Simulation summary

crystal; system; functional; remark; result
the aqueous cleavage of the Si-C bond of Si(OH)2F-CH2SiH3 (a cluster model of SiC or SiCO) by HF; 3 further explicit waters, etchant at 1 mol/L, an alternative to the lowest path found, associative path; LC-ωPBE-D3(BJ)/SMD//B3LYP-D4; this method missed its lab check; Gibbs energy barrier at 25 °C (largest rise from the reactants or any minimum reached first) 156.7 kJ/mol
neutral Sc–O bond hydrolysis in ScF2(H2O)–OSc(OH)2(H2O) (Sc2O3 cluster model) in water; neat H₂O, hydrolytic route, 3 added explicit H₂O; LC-ωPBE-D3(BJ)/SMD//B3LYP-D4; "this method missed its lab check; the metal has fewer neighbors than in many solids, so may react far more easily than its film; the metal may hold too few waters; ωB97M-V's barriers on metals are below measured ones; forms with a further bridge, which can be much lower, were left out"; "Gibbs energy barrier at 25 °C (largest rise from the reactants or any minimum reached first) 52.7 kJ/mol; log10 of the Eyring rate per bond in s⁻¹ (25 °C, in pure water) 3.6"